DFT results

When Ru5Ni (P4/mmm) is calculated with HSE06, the energy of formation is 0.21 eV/atom.
When Ni3Ga2Al intermetallic (P4/mmm) is calculated with SCAN, the energy of formation is -0.52 eV/atom.